{"formula": "triclinic Mg3Fe2O5", "sg": "P-1", "xc": "r2SCAN+U", "C11 [GPa]": 277, "C12 [GPa]": 123, "C13 [GPa]": 154, "C22 [GPa]": 283, "C23 [GPa]": 82.5, "C33 [GPa]": 272}
{"formula": "monoclinic Rb3Ca2RhO6", "sg": "C2/m", "xc": "DFT (r2SCAN)", "spontaneous magnetization [T]": 0.12}
{"formula": "hexagonal SrAu3Ga", "sg": "P6_3/mmc", "xc": "DFT (r2SCAN)", "ΔE_f [eV per atom]": -0.58}
{"formula": "tetragonal Rb4Ni3F10", "sg": "I4/mmm", "xc": "r2SCAN+U", "distance between the nearest nickel and fluorine atoms [angstrom]": 2.00, "distance between the nearest rubidium and fluorine atoms [angstrom]": 2.85}
{"formula": "tetragonal Li2Au5Cd", "sg": "I4/mmm", "xc": "DFT (r2SCAN)", "optical absorption per unit volume of a small spherical particle in water between 400 and 700 nm [μm²/μm³]": 27, "optical absorption per unit volume of a small spherical particle in water between 700 and 1350 nm [μm²/μm³]": 1.6}
{"formula": "tetragonal ordered YPd2In0.5Ga1.5", "sg": "P-4m2", "xc": "DFT (r2SCAN)", "Y 4d contribution to N(E_F) in states per eV per Y atom": 0.86, "Pd 4d contribution to N(E_F) in states per eV per Pd atom": 0.26, "In 5s contribution to N(E_F) in states per eV per In atom": 0.058, "In 5p contribution to N(E_F) in states per eV per In atom": 0.56, "Ga 4s contribution to N(E_F) in states per eV per Ga atom": 0.042, "Ga 4p contribution to N(E_F) in states per eV per Ga atom": 0.57}
{"formula": "tetragonal BiSn4Te3", "sg": "I4/mmm", "xc": "r2SCAN+rVV10", "ε_2 at 0.5 eV excluding the intraband (Drude) term": 63, "ε_2 at 0.75 eV excluding the intraband (Drude) term": 49, "ε_2 at 1 eV excluding the intraband (Drude) term": 52, "ε_2 at 1.25 eV excluding the intraband (Drude) term": 78, "ε_2 at 1.5 eV excluding the intraband (Drude) term": 64, "ε_2 at 2 eV excluding the intraband (Drude) term": 33}
{"formula": "tetragonal CsPbBrCl2", "sg": "P4/mbm", "xc": "r2SCAN+rVV10", "formation energy relative to the convex hull [meV/atom]": 11, "cohesive energy [eV per atom]": 3.31, "calculated density [g cm⁻³]": 4.56, "energy of formation including the spin-orbit interaction [eV per atom]": -1.652}